First-principles data

We ran DFT (r2SCAN) on C1 Cl1 N1 [Pmmn, no. 59] (at 1.5 GPa) and found that its electron effective mass is 0.86 m_e.

When B20 chromium monosilicide is calculated with vdW-DF2 (remark: doubtful: the average over energy may be far from the value at the Fermi level itself, and can even change the other way), the density of states within about 0.2 eV of the Fermi level is 1.055 states/eV per atom.